DFT results

Calculations on the Ge-Ge pair (Ge_{Si}–Ge_{Si}) in β-N₄Si₃ (total spin moment of 1 μB in the -1 charge state and 0 μB in the -2 charge state, with a metastable structure in the -1 charge state) with r²SCAN (remark: it has rearranged away from the named sites; one charge is never the lowest (negative U); such energies were too low in their lab check) yield a vertical transition energy for radiative electron capture, initial charge state -1 of 1.02 eV, a Franck-Condon photoionization energy for electron release from charge -2 of 3.53 eV, a classical (Franck-Condon) emission energy for radiative hole capture at charge -2 of 1.45 eV and a vertical photoionisation energy for hole release from charge state -1 of 3.97 eV.
With DD-r²SCAN, we obtain for Sc on Hf's site next to a vacancy of O in HfZrO4 (Pc) (on the O site with 2 Hf + 2 Zr neighbours at a mean 2.19 Å, net spin 1 μB at charge 0 and 0 μB at charge -1, in a metastable form at charge 0) (remark: the host also self-traps holes; such values missed their lab check) a classical (Franck-Condon) emission energy for radiative hole capture at charge -1 of 3.55 eV and a vertical photoionisation energy for hole release from charge state 0 of 5.42 eV.
With HSE, we obtain for the Ca-Si pair (Ca_{Ga}–Si_{Ga}) in wurtzite GaN (P6₃mc, #186) (net magnetization 1 μB (q = +1), 0 μB (q = 0)) (remark: such energies were too low in their lab check) a vertical transition energy for radiative electron capture, initial charge state +1 of 2.35 eV and a vertical photoionisation energy for hole release from charge state +1 of 0.86 eV.
With DD-r²SCAN, we obtain for a Ti vacancy defect in anatase O₂Ti (I4₁/amd, #141) (total spin moment of 1 μB in the -1 charge state and 0 μB in the -2 charge state, with a metastable structure in the -1 charge state) (remark: one charge is never the lowest (negative U); such values missed their lab check) a vertical transition energy for radiative electron capture, initial charge state -1 of 0.09 eV and a Franck-Condon photoionization energy for electron release from charge -2 of 3.66 eV.
Calculations on the Mg-F pair (Mg_{Zn}–Fᵢ) in indium gallium zinc oxide InGaZnO₄ (P2/m, #10) (cation-ordered structure, total magnetic moment 2 μB for q = +1 and 1 μB for q = 0, metastable configuration at q = 0) with HSE (remark: the same atoms are lower as another defect; the spin is unsure; such energies were too low in their lab check) yield a vertical transition energy for radiative electron capture, initial charge state +1 of 1.13 eV and a vertical photoionisation energy for hole release from charge state +1 of 1.89 eV.
Calculations on the Al-Pt pair (Al_{Si}–Pt_{Si}) in diamond cubic Si (Fd-3m, #227) (net magnetization 1 μB (q = 0), 0 μB (q = -1)) with DD-r²SCAN (remark: the spin is unsure; such values missed their lab check) yield a vertical transition energy for radiative electron capture, initial charge state 0 of 0.34 eV, a Franck-Condon photoionization energy for electron release from charge -1 of 0.64 eV, a classical (Franck-Condon) emission energy for radiative hole capture at charge -1 of 0.51 eV and a vertical photoionisation energy for hole release from charge state 0 of 0.81 eV.
Calculations on C on O's site next to La on Hf's site in monoclinic HfO2 (P21/c) (on the O site with 4 Hf neighbours at a mean 2.20 Å, net spin 0 μB at charge -1 and 1 μB at charge -2, in a metastable form at charge -2) with DD-r²SCAN (remark: a lower electronic state was found; the host also self-traps holes; such values missed their lab check) yield a classical (Franck-Condon) emission energy for radiative hole capture at charge -2 of 2.18 eV.
With HSE, we obtain for interstitial N in wurtzite AlN (net magnetization 1 μB (q = 0), 0 μB (q = -1)) (remark: such energies were too low in their lab check) a vertical transition energy for radiative electron capture, initial charge state 0 of 1.62 eV, a Franck-Condon photoionization energy for electron release from charge -1 of 4.16 eV, a classical (Franck-Condon) emission energy for radiative hole capture at charge -1 of 1.44 eV and a vertical photoionisation energy for hole release from charge state 0 of 3.97 eV.